Simulation summary

At the r2SCAN+D3(BJ)-ATM+SOC level, C$_4$H$_5$Br$_3$O$_3$ [P$\bar{1}$, #2] (pressure: 6 GPa) (remark: doubtful) shows a directionally averaged hole effective mass (harmonic mean) of 1.821 m_0.

According to r2SCAN+rVV10, C$_{26}$H$_{26}$S$_2$ [P$\bar{1}$, #2] (pressure: 4 GPa) (remark: doubtful) has a directionally averaged hole effective mass (harmonic mean) of 1.118 m_0.